When Mn in an interstitial position in Na2CdGe2Se6 (space group Cc, monoclinic) is calculated with r2SCAN+rVV10, the excess volume of the cell with one added Mn atom over the pristine cell is 15.1 Å^3 and the change in the cell's net magnetic moment due to a single manganese interstitial is 5 Bohr magnetons.